Computed values

- Co [Fm-3m], Sb_Co defect: PBEsol site-projected magnetic moment at the solute, μ_solute -0.1 μ_B, change in total magnetic moment due to the defect -4.2 μ_B